Simulation summary

bare Cu(111), O atom (in C4H10AlO; bonded to C and Al, and to Cu of the surface) of the adsorbed product of the step AlMe2(OiPr) → AlMe(OiPr)* + Me*, coverage 1.14 per nm²
functional: PBEsol ΔSCF on r2SCAN+rVV10 geometries
remark: not checked against measurements; the product may have lower forms
core-level O 1s binding-energy shift (relative to O bonded to C and Al in gaseous AlMe2(OiPr), after adding the adsorbate-free surface's work function): -0.82 eV

all-amorphous HfO2-on-SiO2 stack, added O atom (bonded to 2 O at 1.43 to 1.44 Å with an angle of 104°; 5.4 Å into the amorphous HfO2 from the interface) at interstitial O (charge +2; 5.4 Å into the amorphous HfO2 from the interface) in a stack
functional: HSE06 ΔSCF
remark: atoms' shifts narrowly missed their lab check; one small model of the interface; includes a wider rearrangement of the stack
ΔBE(O 1s) vs. the interior mean of defect-free amorphous HfO2: 4.90 eV

amorphous multicomponent oxide with In, Ga and Zn cations in a mole ratio of 3:2:1, O atom (of a hydroxyl; neighbours Ga at 1.93 Å (which has 4 O), In at 2.33 Å (6 O), In at 2.60 Å (6 O); H at 0.973 Å; 0.97 Å from the defect) at interstitial H (charge +1; as a hydroxyl; nearest metals Ga at 2.4 Å, Zn at 2.7 Å, In at 2.7 Å, Ga at 2.8 Å and In at 3.2 Å)
functional: r2SCAN ΔSCF
remark: a learned potential made the glass; without the cell's charged background, about 0.2 eV higher per unit of positive charge
O 1s BE shift vs. mean O BE of the defect-free film: 2.18 eV

SiO2-capped Si0.75Ge0.25(001) pseudomorphically strained to silicon, O atom (bonded to 3 Si at 1.76 to 1.88 Å; 2.6 Å from the defect's centre; 1.6 Å into the Si0.75Ge0.25 from the interface) at interstitial H (charge +1; 0.4 Å into the amorphous SiO2 from the interface) in a stack
functional: r2SCAN ΔSCF on HSE06 geometries
remark: atoms' shifts narrowly missed their lab check; one small model of the interface; the alloy is an ordered stand-in; includes a wider rearrangement of the stack; a final state kept from drawing electrons into an empty level
defect-induced shift in the O 1s binding energy of the same atom: 2.12 eV

SiO2 on the polar faces of GaN, O atom (bonded to 1 Si at 1.60 Å and 1 Ga at 1.80 Å with an angle of 119°; 5.8 Å from the defect's centre; 1.1 Å into the amorphous SiO2 from the interface at the Ga face (0001) of GaN) at an O vacancy with added H (charge +1; 0.9 Å into the amorphous SiO2 from the interface at the Ga face (0001) of GaN) in a stack
functional: HSE06 ΔSCF
remark: atoms' shifts narrowly missed their lab check; one small model of the interface
defect-induced shift in the O 1s binding energy of the same atom: 0.30 eV

Ga2O3 in the amorphous phase, O atom (neighbours Ga at 1.82 Å (which has 4 O), Ga at 1.94 Å (5 O), Ga at 1.98 Å (6 O); 2.28 Å from the defect) at an O vacancy (charge +2; the missing O was bonded to 3 Ga; nearest metals Ga at 2.1 Å, Ga at 2.1 Å, Ga at 2.2 Å, Ga at 3.1 Å and Ga at 3.1 Å)
functional: HSE06 ΔSCF on r2SCAN geometries
remark: not checked against measurements; a learned potential made the glass; without the cell's charged background, about 0.2 eV higher per unit of positive charge
O 1s BE shift vs. mean O BE of the defect-free film: 0.78 eV

amorphous Al2O3 on amorphous InGaZnO4, O atom (bonded to 1 Fe at 1.81 Å, 1 Al at 1.88 Å and 1 Ga at 2.08 Å; bonded to the added Fe; 0.7 Å into the amorphous InGaZnO4 from the interface) at Fe on Ga's site with added H (charge +1; spin moment 5 μB; 1.6 Å into the amorphous InGaZnO4 from the interface) in a stack
functional: r2SCAN ΔSCF on HSE06 geometries
remark: atoms' shifts narrowly missed their lab check; one small model of the interface; the mean of any spin-split line
ΔBE(O 1s) vs. the interior mean of defect-free amorphous InGaZnO4: -0.19 eV

W(110)/a-SiO2/W(110) stack with 1.8 extra O atoms per nm², added O atom (bonded to 6 W at 1.96 to 2.68 Å; 3.6 Å into the electrode from the electrode's outer plane) at interstitial O (3.6 Å into the electrode from the electrode's outer plane) in a stack
functional: PBEsol ΔSCF on r2SCAN geometries
remark: atoms' shifts narrowly missed their lab check; one small model of the interface; the stack has a lower, rebuilt form; the shift's zero is unsure by a few tenths of an eV; includes this model's interface dipole
O 1s BE shift (reference: mean peak position in defect-free amorphous SiO2, 3–5.5 Å from the metal): -0.29 eV
initial-state term of ΔEB(O 1s) relative to the mean EB at 3–5.5 Å from the metal in defect-free amorphous SiO2: 1.91 eV
O 1s ΔBE, final-state part (ref. mean line 3–5.5 Å from the metal in defect-free a-SiO2): -2.20 eV

a-InGaO (In:Ga = 2:1), O atom (neighbours In at 2.14 Å (which has 5 O), In at 2.20 Å (5 O), In at 2.25 Å (4 O), In at 2.40 Å (6 O); 2.35 Å from the defect) at an O vacancy holding one H (charge -1; as H on metal; the missing O was bonded to 2 In and 1 Ga; nearest metals Ga at 1.5 Å, In at 2.0 Å, In at 2.6 Å, In at 3.2 Å and Ga at 3.2 Å)
functional: LAK ΔSCF on r2SCAN geometries
remark: not checked against measurements; a learned potential made the glass; it may ionize in a larger cell; metals trap two of the electrons, and in HSE06 such forms are almost never as stable as charge +1; without the cell's charged background, about 0.2 eV higher per unit of positive charge
O 1s BE shift vs. mean O BE of the defect-free film: 0.03 eV

amorphous In-Ga oxide (In:Ga = 1:5), O atom (neighbours Ga at 1.83 Å (which has 4 O), Ga at 1.88 Å (4 O), Ga at 1.92 Å (4 O); 2.42 Å from the defect) at an O vacancy (charge +2; the missing O was bonded to 3 Ga; nearest metals Ga at 2.2 Å, Ga at 2.6 Å, Ga at 2.9 Å, Ga at 3.1 Å and Ga at 3.1 Å)
functional: HSE06 ΔSCF on r2SCAN geometries
remark: not checked against measurements; a learned potential made the glass; without the cell's charged background, about 0.2 eV higher per unit of positive charge
O 1s BE shift vs. mean O BE of the defect-free film: 1.36 eV

a-InGaO (In:Ga = 1:1), O atom (of a hydroxyl; neighbours Ga at 1.94 Å (which has 6 O), In at 2.09 Å (4 O); H at 1.002 Å; 1.0 Å from the defect) at interstitial H (charge -1; as a hydroxyl; nearest metals Ga at 2.3 Å, In at 2.6 Å, In at 2.7 Å, Ga at 2.7 Å and Ga at 2.7 Å)
functional: LAK ΔSCF on r2SCAN geometries
remark: a learned potential made the glass; metals trap two of the electrons, and in HSE06 such forms are almost never as stable as charge +1; includes a lasting rearrangement of the glass; without the cell's charged background, about 0.2 eV higher per unit of positive charge
O 1s BE shift vs. mean O BE of the defect-free film: 0.43 eV

amorphous multicomponent oxide with In, Ga and Zn cations in a mole ratio of 2:1:1, O atom (of a hydroxyl; neighbours Zn at 2.04 Å (which has 4 O), In at 2.19 Å (5 O), In at 2.48 Å (6 O); H at 0.981 Å; 0.98 Å from the defect) at interstitial H (charge -1; as a hydroxyl; nearest metals Zn at 2.6 Å, In at 2.7 Å, In at 3.0 Å, In at 3.1 Å and In at 3.1 Å)
functional: r2SCAN ΔSCF
remark: a learned potential made the glass; metals trap two of the electrons, and in HSE06 such forms are almost never as stable as charge +1; includes a lasting rearrangement of the glass; without the cell's charged background, about 0.2 eV higher per unit of positive charge
O 1s BE shift vs. mean O BE of the defect-free film: 1.41 eV

amorphous Ga-Zn oxide (Ga:Zn = 1:2), O atom (neighbours Ga at 1.83 Å (which has 4 O), Zn at 2.03 Å (4 O), Zn at 2.03 Å (4 O), Zn at 2.11 Å (5 O)), defect-free, quenched sample 3
functional: LAK ΔSCF on r2SCAN geometries
remark: not checked against measurements; a learned potential made the glass
O 1s BE shift vs. mean O BE of the defect-free film: 0.22 eV

a-InZnO (In:Zn = 5:1), O atom (neighbours In at 2.14 Å (which has 5 O), In at 2.14 Å (6 O), In at 2.23 Å (6 O), In at 2.30 Å (6 O)), defect-free, quenched sample 6
functional: HSE06 ΔSCF on r2SCAN geometries
remark: not checked against measurements; a learned potential made the glass
O 1s BE shift vs. mean O BE of the defect-free film: -0.08 eV

all-amorphous Al2O3-on-In3GaZn2O8 stack, O atom (bonded to 3 Al at 1.76 to 1.90 Å; 3.4 Å from the defect's centre; 3.4 Å into the amorphous Al2O3 from the interface) at an O vacancy (charge 0; 2.1 Å into the amorphous Al2O3 from the interface) in a stack
functional: PBEsol ΔSCF on HSE06 geometries
remark: atoms' shifts narrowly missed their lab check; one small model of the interface
ΔBE(O 1s) vs. the interior mean of defect-free amorphous Al2O3: -0.57 eV
oxygen 1s chemical shift excluding final-state screening, referred to the average photoemission line inside the amorphous Al2O3 film without the defect: -0.38 eV
core-hole screening part of the oxygen 1s XPS peak shift from the mean position inside the defect-free amorphous Al2O3 layer: -0.19 eV

(-111)-oriented monoclinic ZrO2 after surface hydroxylation (4.5 × 10¹⁴ OH/cm² in bridging sites), O atom (bonded to C, and to Zr of the surface) of intact adsorbed MeCHO, coverage 0.75 per nm²
functional: r2SCAN ΔSCF on r2SCAN+rVV10 geometries
remark: not checked against measurements; a bond of the surface opens
core-level O 1s binding-energy shift (relative to O bonded to C in gaseous MeCHO): -3.00 eV
initial-state part of the O 1s shift (relative to O bonded to C in gaseous MeCHO): -0.81 eV
final-state (screening) part of the O 1s shift (relative to O bonded to C in gaseous MeCHO): -2.19 eV

HfO2/SiO2 on Si0.75Ge0.25(001) pseudomorphically strained to Si, added O atom (bonded to 1 H at 0.96 Å and 1 Si at 1.67 Å with an angle of 114°; 0.1 Å into the amorphous SiO2 from the Si0.75Ge0.25/SiO2 interface at the channel's upper face) at an O vacancy with added H and OH (charge 0; 0.2 Å into the amorphous SiO2 from the Si0.75Ge0.25/SiO2 interface at the channel's upper face) in a stack
functional: PBEsol ΔSCF on HSE06 geometries
remark: atoms' shifts narrowly missed their lab check; one small model of the interface; the alloy is an ordered stand-in
O 1s CLS vs. the average BE in the interior of the defect-free a-SiO2 layer atop the channel: -0.08 eV
initial-state part of the O 1s shift relative to the mean line inside the amorphous SiO2 on the channel's upper face without the defect: 0.47 eV
final-state (screening) part of the O 1s shift relative to the mean line inside the amorphous SiO2 on the channel's upper face without the defect: -0.55 eV

amorphous multicomponent oxide with In, Ga and Zn cations in a mole ratio of 2:1:3, O atom (neighbours Zn at 1.94 Å (which has 5 O), Zn at 2.01 Å (4 O), In at 2.21 Å (6 O), In at 2.21 Å (5 O); 3.73 Å from the defect) at an O vacancy (charge 0; the missing O was bonded to 1 Ga and 3 Zn; nearest metals Ga at 1.6 Å, Zn at 1.7 Å, Zn at 1.9 Å, Zn at 2.4 Å and Zn at 3.4 Å)
functional: HSE06 ΔSCF on r2SCAN geometries
remark: not checked against measurements; a learned potential made the glass
O 1s BE shift vs. mean O BE of the defect-free film: -0.20 eV

amorphous Al2O3 on bixbyite In2O3(001), O atom (bonded to 2 Al at 1.70 to 1.72 Å with an angle of 132°; 2.9 Å from the defect's centre; 4.7 Å into the amorphous Al2O3 from the interface) at an O vacancy (charge +2; 1.9 Å into the amorphous Al2O3 from the interface) in a stack
functional: HSE06 ΔSCF
remark: atoms' shifts narrowly missed their lab check; one small model of the interface; includes a wider rearrangement of the stack
defect-induced shift in the O 1s binding energy of the same atom: -1.37 eV

surface-fluorinated (-111)-oriented monoclinic HfO2 (fluorine areal density 18.3 nm⁻²), O atom (bonded to O and 3 Hf of the surface) of adsorbed atomic O, coverage 0.76 per nm²
functional: HSE06 ΔSCF on r2SCAN+rVV10 geometries
remark: not checked against measurements; the surface is metastable, as it has a lower form; a bond of the surface opens; less sure, as electrons probably drifted into a level that the hole pulls down
O 1s binding energy shift relative to O bonded to 2 H in gas-phase H2O: 0.78 eV

clean (111) surface of palladium, O atom (bonded to C, and to Pd of the surface) of intact adsorbed Mo(CO)6, coverage 0.95 per nm²
functional: RPBE ΔSCF on r2SCAN+rVV10 geometries
remark: not checked against measurements; at best metastable, as a reacted form is lower
O 1s XPS chemical shift (work function of the adsorbate-free surface added) from O bound to C in gas-phase molybdenum hexacarbonyl: -3.75 eV

hydroxyl-covered (0001) face of alpha-Al2O3 bearing 15.3 bridged OH groups per square nanometre, O atom (in a molecule with no bond to the surface; bonded to H and O; accepting an H bond from O, donating an H bond to O) of intact adsorbed H2O2, coverage 0.73 per nm²
functional: r2SCAN ΔSCF on r2SCAN+rVV10 geometries
remark: not checked against measurements; less sure, as electrons probably drifted into a level that the hole pulls down
chemical shift ΔEb of the O 1s photoelectron line, referred to O attached to H and a second O in gas-phase H2O2: -2.67 eV
final-state term of the O 1s core-level binding energy shift relative to the free H2O2 molecule, O bonded to H and O: -1.69 eV

a-InGaO (In:Ga = 3:1), O atom (neighbours In at 2.06 Å (which has 5 O), In at 2.14 Å (5 O), In at 2.14 Å (5 O)), defect-free, quenched sample 8
functional: HSE06 ΔSCF on r2SCAN geometries
remark: not checked against measurements; a learned potential made the glass
O 1s BE shift vs. mean O BE of the defect-free film: -0.36 eV

all-amorphous HfO2-on-Al2O3 stack, O atom (bonded to 3 Al at 1.78 to 2.01 Å and 1 Hf at 2.66 Å; 2.4 Å from the defect's centre; 1.5 Å into the amorphous Al2O3 from the interface) at an O vacancy (charge 0; 0.3 Å into the amorphous Al2O3 from the interface) in a stack
functional: HSE06 ΔSCF
remark: atoms' shifts narrowly missed their lab check; one small model of the interface
ΔBE(O 1s) vs. the interior mean of defect-free amorphous Al2O3: 0.26 eV